Calculated properties

[hybrid DFT (HSE06)] wurtzite ZnO [P63mc], silicon–vacancy defect pair (Si_Zn–V_Zn), most stable geometry for each charge state (remark: not checked against measurements): change in defect formation energy at -1.5% volumetric strain under hydrostatic deformation, charge state 0 = -42 meV, change in defect formation energy at +1.5% volumetric strain under hydrostatic deformation, charge state 0 = 20 meV, formation energy at -2% (001) biaxial strain relative to the unstrained crystal, q = 0 = -36 meV, formation energy at +2% (001) biaxial strain relative to the unstrained crystal, q = 0 = -66 meV, formation energy at -1% strain under [100] uniaxial stress relative to the unstrained crystal, charge state 0, energetically most favourable orientation = -16 meV, formation energy at +1% strain under [100] uniaxial stress relative to the unstrained crystal, charge state 0, energetically most favourable orientation = -22 meV
[hybrid DFT (HSE06)] m-ZrO2, aluminum–hydrogen defect pair (Al_Zr–H_i), most stable geometry for each charge state (remark: not checked against measurements): change in defect formation energy at -1.5% volumetric strain under hydrostatic deformation, charge state 0 = -40 meV, change in defect formation energy at +1.5% volumetric strain under hydrostatic deformation, charge state 0 = 42 meV, formation energy at -2% (001) biaxial strain relative to the unstrained crystal, q = 0 = -370 meV, ΔE^f (q = 0, σ ∥ [100], ε = -1%) = -7 meV, ΔE^f (q = 0, σ ∥ [100], ε = +1%) = 10 meV
[DFT (PBEsol)] face-centered cubic Ir, substitutional scandium (remark: this method missed its lab check): change in defect formation energy at -1.5% volumetric strain under hydrostatic deformation = 95 meV, change in defect formation energy at +1.5% volumetric strain under hydrostatic deformation = -100 meV, formation energy shift under -2% in-plane biaxial strain on (111) = 178 meV, formation energy shift under +2% in-plane biaxial strain on (111) = -209 meV, ΔE^f (σ ∥ [100], ε = -1%) = 25 meV, ΔE^f (σ ∥ [100], ε = +1%) = -31 meV
[hybrid DFT (HSE06)] zinc-blende InP, phosphorus-on-indium antisite defect, most stable geometry for each charge state: change in defect formation energy at -1.5% volumetric strain under hydrostatic deformation, charge state 0 = -82 meV, change in defect formation energy at +1.5% volumetric strain under hydrostatic deformation, charge state 0 = 72 meV, formation energy shift for q = 0 under -2% in-plane biaxial strain on (001), energetically preferred orientation = -112 meV, formation energy shift for q = 0 under +2% in-plane biaxial strain on (001), energetically preferred orientation = 80 meV, formation energy at -1% strain under [110] uniaxial stress relative to the unstrained crystal, charge state 0, energetically most favourable orientation = -57 meV, formation energy at +1% strain under [110] uniaxial stress relative to the unstrained crystal, charge state 0, energetically most favourable orientation = -11 meV
[hybrid DFT (HSE06)] InGaZnO4 [P2/m], rhenium at the gallium position, cation-ordered structure, lowest-energy configuration for each charge state (remark: the supercell may bias an open shell's anisotropy; not checked against measurements): hydrostatic strain-induced shift in formation energy for charge state q = +2 at ΔV/V = -1.5%, with EF at the valence band maximum = 179 meV, hydrostatic strain-induced shift in formation energy for charge state q = +2 at ΔV/V = +1.5%, with EF at the valence band maximum = -171 meV, formation enthalpy change of the defect in charge state +2 with -2% equibiaxial strain in the (001) plane, Fermi energy at the valence-band edge = -125 meV, formation enthalpy change of the defect in charge state +2 with +2% equibiaxial strain in the (001) plane, Fermi energy at the valence-band edge = 115 meV, formation energy change ΔE_form at the VBM for defect charge +2 (uniaxial stress ∥ [100], -1% strain) = -2 meV, formation energy change ΔE_form at the VBM for defect charge +2 (uniaxial stress ∥ [100], +1% strain) = -1 meV
[RPBE] bcc Fe [Im-3m], substitutional zirconium (remark: this method missed its lab check): change in defect formation energy at -1.5% volumetric strain under hydrostatic deformation = 186 meV, change in defect formation energy at +1.5% volumetric strain under hydrostatic deformation = -180 meV, formation energy shift under -2% in-plane biaxial strain on (110) = 300 meV, formation energy shift under +2% in-plane biaxial strain on (110) = -248 meV, ΔE^f (σ ∥ [100], ε = -1%) = 38 meV, ΔE^f (σ ∥ [100], ε = +1%) = -36 meV
[hybrid DFT (HSE06)] rutile SnO2 [P42/mnm], Zn on Sn's site, in its lowest form at each charge (remark: the supercell may bias an open shell's anisotropy; not checked against measurements): hydrostatic strain-induced shift in formation energy for charge state q = -1 at ΔV/V = -1.5%, with EF at the valence band maximum = 56 meV, hydrostatic strain-induced shift in formation energy for charge state q = -1 at ΔV/V = +1.5%, with EF at the valence band maximum = -64 meV, formation enthalpy change of the defect in charge state -1 with -2% equibiaxial strain in the (001) plane, Fermi energy at the valence-band edge = 123 meV, formation enthalpy change of the defect in charge state -1 with +2% equibiaxial strain in the (001) plane, Fermi energy at the valence-band edge = -159 meV, formation energy change ΔE_form at the VBM for defect charge -1 (uniaxial stress ∥ [100], -1% strain) = 16 meV, formation energy change ΔE_form at the VBM for defect charge -1 (uniaxial stress ∥ [100], +1% strain) = -15 meV
[DFT (PBEsol)] α-Ti [P63/mmc], Cr on Ti's site (remark: this method missed its lab check): change in defect formation energy at -1.5% volumetric strain under hydrostatic deformation = -52 meV, change in defect formation energy at +1.5% volumetric strain under hydrostatic deformation = 49 meV, formation energy shift under -2% in-plane biaxial strain on (001) = -72 meV, formation energy shift under +2% in-plane biaxial strain on (001) = 28 meV, ΔE^f (σ ∥ [100], ε = -1%) = -14 meV, ΔE^f (σ ∥ [100], ε = +1%) = 1 meV
[hybrid DFT (HSE06)] quartz (SiO2) [P3221], magnesium–vacancy defect pair (Mg_Si–V_O), most stable geometry for each charge state (remark: not checked against measurements): change in defect formation energy at -1.5% volumetric strain under hydrostatic deformation, charge state 0 = 21 meV, formation energy at -2% (001) biaxial strain relative to the unstrained crystal, q = 0 = 40 meV, formation energy at -1% strain under [100] uniaxial stress relative to the unstrained crystal, charge state 0, energetically most favourable orientation = 3 meV
[DFT (PBEsol)] epsilon-CoSi, zirconium at the cobalt position (remark: not checked against measurements): change in defect formation energy at -1.5% volumetric strain under hydrostatic deformation = 383 meV, change in defect formation energy at +1.5% volumetric strain under hydrostatic deformation = -371 meV, formation energy shift under -2% in-plane biaxial strain on (001) = 635 meV, formation energy shift under +2% in-plane biaxial strain on (001) = -586 meV, ΔE^f (σ ∥ [100], ε = -1%) = 111 meV, ΔE^f (σ ∥ [100], ε = +1%) = -108 meV
[hybrid DFT (HSE06)] 4H-SiC, oxygen–phosphorus defect pair (O_C–P_C), most stable geometry for each charge state (remark: the pair may not be bound; not checked against measurements): hydrostatic strain-induced shift in formation energy for charge state q = +3 at ΔV/V = -1.5%, with EF at the valence band maximum = 247 meV, hydrostatic strain-induced shift in formation energy for charge state q = +3 at ΔV/V = +1.5%, with EF at the valence band maximum = -246 meV, formation enthalpy change of the defect in charge state +3 with -2% equibiaxial strain in the (001) plane, Fermi energy at the valence-band edge = 883 meV, formation enthalpy change of the defect in charge state +3 with +2% equibiaxial strain in the (001) plane, Fermi energy at the valence-band edge = -446 meV, strain-induced shift in formation energy for the lowest-energy defect orientation, uniaxial stress along [100], -1% strain, q = +3, EF = E_VBM = 304 meV, strain-induced shift in formation energy for the lowest-energy defect orientation, uniaxial stress along [100], +1% strain, q = +3, EF = E_VBM = -53 meV
[hybrid DFT (HSE06)] bixbyite In2O3, vacancy–vacancy defect pair (V_In–V_O), most stable geometry for each charge state (remark: not checked against measurements): hydrostatic strain-induced shift in formation energy for charge state q = -1 at ΔV/V = -1.5%, with EF at the valence band maximum = 60 meV, hydrostatic strain-induced shift in formation energy for charge state q = -1 at ΔV/V = +1.5%, with EF at the valence band maximum = -81 meV, strain-induced change in formation energy of the defect in charge state -1 with the Fermi level at the valence band maximum, most favourable orientation, (001) biaxial strain of -2% = -44 meV, strain-induced change in formation energy of the defect in charge state -1 with the Fermi level at the valence band maximum, most favourable orientation, (001) biaxial strain of +2% = -239 meV, strain-induced shift in formation energy for the lowest-energy defect orientation, uniaxial stress along [110], -1% strain, q = -1, EF = E_VBM = -35 meV, strain-induced shift in formation energy for the lowest-energy defect orientation, uniaxial stress along [110], +1% strain, q = -1, EF = E_VBM = -56 meV
[hybrid DFT (HSE06)] α-Al2O3 [R-3c], oxygen vacancy, most stable geometry for each charge state (remark: the supercell may bias an open shell's anisotropy; not checked against measurements): hydrostatic strain-induced shift in formation energy for charge state q = +1 at ΔV/V = -1.5%, with EF at the valence band maximum = 17 meV, hydrostatic strain-induced shift in formation energy for charge state q = +1 at ΔV/V = +1.5%, with EF at the valence band maximum = -23 meV, formation enthalpy change of the defect in charge state +1 with -2% equibiaxial strain in the (001) plane, Fermi energy at the valence-band edge = 73 meV, formation enthalpy change of the defect in charge state +1 with +2% equibiaxial strain in the (001) plane, Fermi energy at the valence-band edge = 87 meV, strain-induced shift in formation energy for the lowest-energy defect orientation, uniaxial stress along [100], -1% strain, q = +1, EF = E_VBM = 10 meV, strain-induced shift in formation energy for the lowest-energy defect orientation, uniaxial stress along [100], +1% strain, q = +1, EF = E_VBM = 5 meV
[hybrid DFT (HSE06)] anatase TiO2 [I41/amd], nitrogen at the oxygen position, most stable geometry for each charge state (remark: not checked against measurements): hydrostatic strain-induced shift in formation energy for charge state q = -1 at ΔV/V = -1.5%, with EF at the valence band maximum = 33 meV, formation enthalpy change of the defect in charge state -1 with -2% equibiaxial strain in the (001) plane, Fermi energy at the valence-band edge = 177 meV, strain-induced shift in formation energy for the lowest-energy defect orientation, uniaxial stress along [100], -1% strain, q = -1, EF = E_VBM = 17 meV
[hybrid DFT (HSE06)] diamond cubic Si [Fd-3m], Nb on Si's site, in its lowest form at each charge: hydrostatic strain-induced shift in formation energy for charge state q = +1 at ΔV/V = -1.5%, with EF at the valence band maximum = -2 meV, hydrostatic strain-induced shift in formation energy for charge state q = +1 at ΔV/V = +1.5%, with EF at the valence band maximum = -4 meV, strain-induced change in formation energy of the defect in charge state +1 with the Fermi level at the valence band maximum, most favourable orientation, (001) biaxial strain of -2% = 54 meV, strain-induced change in formation energy of the defect in charge state +1 with the Fermi level at the valence band maximum, most favourable orientation, (001) biaxial strain of +2% = 128 meV, strain-induced shift in formation energy for the lowest-energy defect orientation, uniaxial stress along [110], -1% strain, q = +1, EF = E_VBM = 9 meV, strain-induced shift in formation energy for the lowest-energy defect orientation, uniaxial stress along [110], +1% strain, q = +1, EF = E_VBM = -21 meV
[hybrid DFT (HSE06)] cubic Sc2O3, interstitial hydrogen atom, most stable geometry for each charge state (remark: not checked against measurements): hydrostatic strain-induced shift in formation energy for charge state q = +1 at ΔV/V = -1.5%, with EF at the valence band maximum = 44 meV, hydrostatic strain-induced shift in formation energy for charge state q = +1 at ΔV/V = +1.5%, with EF at the valence band maximum = -44 meV, strain-induced change in formation energy of the defect in charge state +1 with the Fermi level at the valence band maximum, most favourable orientation, (001) biaxial strain of -2% = 54 meV, strain-induced change in formation energy of the defect in charge state +1 with the Fermi level at the valence band maximum, most favourable orientation, (001) biaxial strain of +2% = -9 meV, strain-induced shift in formation energy for the lowest-energy defect orientation, uniaxial stress along [110], -1% strain, q = +1, EF = E_VBM = 4 meV, strain-induced shift in formation energy for the lowest-energy defect orientation, uniaxial stress along [110], +1% strain, q = +1, EF = E_VBM = -11 meV
[hybrid DFT (HSE06)] cubic Y2O3 [Ia-3], nitrogen–vacancy defect pair (N_O–V_Y), most stable geometry for each charge state (remark: the supercell may bias an open shell's anisotropy; not checked against measurements): change in defect formation energy at -1.5% volumetric strain under hydrostatic deformation, charge state 0 = 58 meV, change in defect formation energy at +1.5% volumetric strain under hydrostatic deformation, charge state 0 = -76 meV, formation energy shift for q = 0 under -2% in-plane biaxial strain on (001), energetically preferred orientation = -98 meV, formation energy shift for q = 0 under +2% in-plane biaxial strain on (001), energetically preferred orientation = -268 meV, formation energy at -1% strain under [110] uniaxial stress relative to the unstrained crystal, charge state 0, energetically most favourable orientation = -87 meV, formation energy at +1% strain under [110] uniaxial stress relative to the unstrained crystal, charge state 0, energetically most favourable orientation = -69 meV
[DFT (PBEsol)] α-Ta, substitutional silver (remark: this method missed its lab check): change in defect formation energy at -1.5% volumetric strain under hydrostatic deformation = -23 meV, change in defect formation energy at +1.5% volumetric strain under hydrostatic deformation = 19 meV, formation energy shift under -2% in-plane biaxial strain on (110) = -36 meV, formation energy shift under +2% in-plane biaxial strain on (110) = 18 meV, ΔE^f (σ ∥ [100], ε = -1%) = -5 meV, ΔE^f (σ ∥ [100], ε = +1%) = 2 meV
[hybrid DFT (HSE06)] alpha-GaN, vacancy–vacancy defect pair (V_Ga–V_N), most stable geometry for each charge state (remark: not checked against measurements): hydrostatic strain-induced shift in formation energy for charge state q = -2 at ΔV/V = -1.5%, with EF at the valence band maximum = -47 meV, hydrostatic strain-induced shift in formation energy for charge state q = -2 at ΔV/V = +1.5%, with EF at the valence band maximum = 16 meV, formation enthalpy change of the defect in charge state -2 with -2% equibiaxial strain in the (001) plane, Fermi energy at the valence-band edge = -368 meV, formation enthalpy change of the defect in charge state -2 with +2% equibiaxial strain in the (001) plane, Fermi energy at the valence-band edge = -174 meV, strain-induced shift in formation energy for the lowest-energy defect orientation, uniaxial stress along [100], -1% strain, q = -2, EF = E_VBM = -124 meV, strain-induced shift in formation energy for the lowest-energy defect orientation, uniaxial stress along [100], +1% strain, q = -2, EF = E_VBM = -44 meV
[hybrid DFT (HSE06)] C [Fd-3m], nitrogen–carbon defect pair (N_C–C_i), most stable geometry for each charge state: hydrostatic strain-induced shift in formation energy for charge state q = +1 at ΔV/V = -1.5%, with EF at the valence band maximum = 430 meV, hydrostatic strain-induced shift in formation energy for charge state q = +1 at ΔV/V = +1.5%, with EF at the valence band maximum = -418 meV, strain-induced change in formation energy of the defect in charge state +1 with the Fermi level at the valence band maximum, most favourable orientation, (001) biaxial strain of -2% = 457 meV, strain-induced change in formation energy of the defect in charge state +1 with the Fermi level at the valence band maximum, most favourable orientation, (001) biaxial strain of +2% = -1240 meV, strain-induced shift in formation energy for the lowest-energy defect orientation, uniaxial stress along [110], -1% strain, q = +1, EF = E_VBM = 112 meV, strain-induced shift in formation energy for the lowest-energy defect orientation, uniaxial stress along [110], +1% strain, q = +1, EF = E_VBM = -310 meV
[hybrid DFT (HSE06)] zinc-blende Si0.5Ge0.5, boron–phosphorus defect pair (B_Ge–P_Si), chemically ordered alloy, most stable configuration at every charge state (remark: not checked against measurements): change in defect formation energy at -1.5% volumetric strain under hydrostatic deformation, charge state 0 = -197 meV, change in defect formation energy at +1.5% volumetric strain under hydrostatic deformation, charge state 0 = 188 meV, formation energy at -2% (001) biaxial strain relative to the unstrained crystal, q = 0 = -344 meV, formation energy at +2% (001) biaxial strain relative to the unstrained crystal, q = 0 = 318 meV, ΔE^f (q = 0, σ ∥ [110], ε = -1%) = -81 meV, ΔE^f (q = 0, σ ∥ [110], ε = +1%) = 78 meV
[hybrid DFT (HSE06)] zinc-blende GaAs [F-43m], B on As's site, in its lowest form at each charge: change in defect formation energy at -1.5% volumetric strain under hydrostatic deformation, charge state 0 = -128 meV, change in defect formation energy at +1.5% volumetric strain under hydrostatic deformation, charge state 0 = 120 meV, formation energy shift for q = 0 under -2% in-plane biaxial strain on (001), energetically preferred orientation = -342 meV, formation energy shift for q = 0 under +2% in-plane biaxial strain on (001), energetically preferred orientation = 27 meV, formation energy at +1% strain under [110] uniaxial stress relative to the unstrained crystal, charge state 0, energetically most favourable orientation = 7 meV
[hybrid DFT (HSE06)] A-type La2O3, aluminum–vacancy defect pair (Al_La–V_O), most stable geometry for each charge state (remark: not checked against measurements): change in defect formation energy at -1.5% volumetric strain under hydrostatic deformation, charge state 0 = -21 meV, change in defect formation energy at +1.5% volumetric strain under hydrostatic deformation, charge state 0 = -5 meV, formation energy at -2% (001) biaxial strain relative to the unstrained crystal, q = 0 = -460 meV, formation energy at +2% (001) biaxial strain relative to the unstrained crystal, q = 0 = 255 meV, formation energy at -1% strain under [100] uniaxial stress relative to the unstrained crystal, charge state 0, energetically most favourable orientation = -45 meV, formation energy at +1% strain under [100] uniaxial stress relative to the unstrained crystal, charge state 0, energetically most favourable orientation = 18 meV
[hybrid DFT (HSE06)] monoclinic HfO2, ruthenium at the hafnium position, most stable geometry for each charge state (remark: the supercell may bias an open shell's anisotropy; not checked against measurements): hydrostatic strain-induced shift in formation energy for charge state q = +1 at ΔV/V = -1.5%, with EF at the valence band maximum = -57 meV, hydrostatic strain-induced shift in formation energy for charge state q = +1 at ΔV/V = +1.5%, with EF at the valence band maximum = 40 meV, formation enthalpy change of the defect in charge state +1 with -2% equibiaxial strain in the (001) plane, Fermi energy at the valence-band edge = -384 meV, formation enthalpy change of the defect in charge state +1 with +2% equibiaxial strain in the (001) plane, Fermi energy at the valence-band edge = 250 meV, formation energy change ΔE_form at the VBM for defect charge +1 (uniaxial stress ∥ [100], -1% strain) = -50 meV, formation energy change ΔE_form at the VBM for defect charge +1 (uniaxial stress ∥ [100], +1% strain) = 48 meV
[hybrid DFT (HSE06)] beta-Si3N4, chromium at the silicon position, most stable geometry for each charge state (remark: the supercell may bias an open shell's anisotropy; not checked against measurements): hydrostatic strain-induced shift in formation energy for charge state q = -1 at ΔV/V = -1.5%, with EF at the valence band maximum = 183 meV, hydrostatic strain-induced shift in formation energy for charge state q = -1 at ΔV/V = +1.5%, with EF at the valence band maximum = -182 meV, formation enthalpy change of the defect in charge state -1 with -2% equibiaxial strain in the (001) plane, Fermi energy at the valence-band edge = 167 meV, formation enthalpy change of the defect in charge state -1 with +2% equibiaxial strain in the (001) plane, Fermi energy at the valence-band edge = -241 meV, strain-induced shift in formation energy for the lowest-energy defect orientation, uniaxial stress along [100], -1% strain, q = -1, EF = E_VBM = 5 meV, strain-induced shift in formation energy for the lowest-energy defect orientation, uniaxial stress along [100], +1% strain, q = -1, EF = E_VBM = -58 meV
[DFT (PBEsol)] B2 NiAl, hafnium at the aluminum position (remark: not checked against measurements): change in defect formation energy at -1.5% volumetric strain under hydrostatic deformation = 146 meV, change in defect formation energy at +1.5% volumetric strain under hydrostatic deformation = -139 meV, formation energy shift under -2% in-plane biaxial strain on (001) = 155 meV, formation energy shift under +2% in-plane biaxial strain on (001) = -104 meV, ΔE^f (σ ∥ [100], ε = -1%) = 22 meV, ΔE^f (σ ∥ [100], ε = +1%) = -18 meV
[hybrid DFT (HSE06)] HfSiO4 [I41/amd], manganese at the hafnium position, most stable geometry for each charge state (remark: the supercell may bias an open shell's anisotropy; not checked against measurements): hydrostatic strain-induced shift in formation energy for charge state q = -1 at ΔV/V = -1.5%, with EF at the valence band maximum = -87 meV, hydrostatic strain-induced shift in formation energy for charge state q = -1 at ΔV/V = +1.5%, with EF at the valence band maximum = 68 meV, formation enthalpy change of the defect in charge state -1 with -2% equibiaxial strain in the (001) plane, Fermi energy at the valence-band edge = -410 meV, formation enthalpy change of the defect in charge state -1 with +2% equibiaxial strain in the (001) plane, Fermi energy at the valence-band edge = 274 meV, strain-induced shift in formation energy for the lowest-energy defect orientation, uniaxial stress along [100], -1% strain, q = -1, EF = E_VBM = -110 meV, strain-induced shift in formation energy for the lowest-energy defect orientation, uniaxial stress along [100], +1% strain, q = -1, EF = E_VBM = 48 meV
[hybrid DFT (HSE06)] wurtzite AlN [P63mc], hydrogen–nitrogen defect pair (H_i–N_i), most stable geometry for each charge state (remark: not checked against measurements): hydrostatic strain-induced shift in formation energy for charge state q = +1 at ΔV/V = -1.5%, with EF at the valence band maximum = 260 meV, hydrostatic strain-induced shift in formation energy for charge state q = +1 at ΔV/V = +1.5%, with EF at the valence band maximum = -252 meV, formation enthalpy change of the defect in charge state +1 with -2% equibiaxial strain in the (001) plane, Fermi energy at the valence-band edge = 340 meV, formation enthalpy change of the defect in charge state +1 with +2% equibiaxial strain in the (001) plane, Fermi energy at the valence-band edge = -349 meV, strain-induced shift in formation energy for the lowest-energy defect orientation, uniaxial stress along [100], -1% strain, q = +1, EF = E_VBM = 0 meV, strain-induced shift in formation energy for the lowest-energy defect orientation, uniaxial stress along [100], +1% strain, q = +1, EF = E_VBM = -97 meV
[hybrid DFT (HSE06)] β-Ga2O3 [C2/m], Mg on Ga's site, in its lowest form at each charge (remark: the supercell may bias an open shell's anisotropy; not checked against measurements): change in defect formation energy at -1.5% volumetric strain under hydrostatic deformation, charge state 0 = 67 meV, change in defect formation energy at +1.5% volumetric strain under hydrostatic deformation, charge state 0 = -70 meV, formation energy at -2% (001) biaxial strain relative to the unstrained crystal, q = 0 = 113 meV, formation energy at +2% (001) biaxial strain relative to the unstrained crystal, q = 0 = -133 meV, ΔE^f (q = 0, σ ∥ [100], ε = -1%) = 14 meV, ΔE^f (q = 0, σ ∥ [100], ε = +1%) = -13 meV
[hybrid DFT (HSE06)] rutile GeO2, arsenic at the germanium position, most stable geometry for each charge state (remark: not checked against measurements): hydrostatic strain-induced shift in formation energy for charge state q = -1 at ΔV/V = -1.5%, with EF at the valence band maximum = 257 meV, hydrostatic strain-induced shift in formation energy for charge state q = -1 at ΔV/V = +1.5%, with EF at the valence band maximum = -247 meV, formation enthalpy change of the defect in charge state -1 with -2% equibiaxial strain in the (001) plane, Fermi energy at the valence-band edge = 398 meV, formation enthalpy change of the defect in charge state -1 with +2% equibiaxial strain in the (001) plane, Fermi energy at the valence-band edge = -304 meV, formation energy change ΔE_form at the VBM for defect charge -1 (uniaxial stress ∥ [100], -1% strain) = 53 meV, formation energy change ΔE_form at the VBM for defect charge -1 (uniaxial stress ∥ [100], +1% strain) = -44 meV
[hybrid DFT (HSE06)] MgO [Fm-3m], scandium at the magnesium position, most stable geometry for each charge state (remark: the supercell may bias an open shell's anisotropy; not checked against measurements): change in defect formation energy at -1.5% volumetric strain under hydrostatic deformation, charge state 0 = 101 meV, change in defect formation energy at +1.5% volumetric strain under hydrostatic deformation, charge state 0 = -97 meV, formation energy shift for q = 0 under -2% in-plane biaxial strain on (001), energetically preferred orientation = 176 meV, formation energy shift for q = 0 under +2% in-plane biaxial strain on (001), energetically preferred orientation = -217 meV, formation energy at -1% strain under [110] uniaxial stress relative to the unstrained crystal, charge state 0, energetically most favourable orientation = 36 meV, formation energy at +1% strain under [110] uniaxial stress relative to the unstrained crystal, charge state 0, energetically most favourable orientation = -59 meV
[hybrid DFT (HSE06)] ordered Hf0.5Zr0.5O2 [Pc], carbon–hydrogen defect pair (C_O–H_i), chemically ordered alloy, most stable configuration at every charge state (remark: not checked against measurements): hydrostatic strain-induced shift in formation energy for charge state q = +1 at ΔV/V = -1.5%, with EF at the valence band maximum = 129 meV, hydrostatic strain-induced shift in formation energy for charge state q = +1 at ΔV/V = +1.5%, with EF at the valence band maximum = -132 meV, formation enthalpy change of the defect in charge state +1 with -2% equibiaxial strain in the (001) plane, Fermi energy at the valence-band edge = 181 meV, formation enthalpy change of the defect in charge state +1 with +2% equibiaxial strain in the (001) plane, Fermi energy at the valence-band edge = -186 meV, formation energy change ΔE_form at the VBM for defect charge +1 (uniaxial stress ∥ [100], -1% strain) = -9 meV, formation energy change ΔE_form at the VBM for defect charge +1 (uniaxial stress ∥ [100], +1% strain) = 8 meV